Calculated properties

gaseous Co(C9H21Si2)2 (C9H21Si2 has SMILES C[Si](C)(C)C=C[CH-][Si](C)(C)C) (from the crystal with space group P21/c, 4 formula units per primitive cell) was studied in r2SCAN on an unrelaxed geometry taken from a crystal, where its E(S = 3/2) − E(S = 1/2) equals 162 kJ/mol and its E(S = 5/2) − E(S = 1/2) equals 506 kJ/mol.